| crystal | system | method | remark | formation energy of the defect with charge q = +1 [eV] | formation energy of the defect with charge q = 0 [eV] | formation energy of the defect with charge q = -1 [eV] |
|---|---|---|---|---|---|---|
| N on Si's site near the interface of pseudomorphic Si0.75Ge0.25 on Si(001) | 2.4 Å into the Si0.75Ge0.25 from interface 1, at a site bonded to 4 Si, Fermi level at the VBM of Si0.75Ge0.25, against N2 molecules and Si | HSE | one site in one model; not checked against measurements | 1.54 | 1.70 | 2.30 |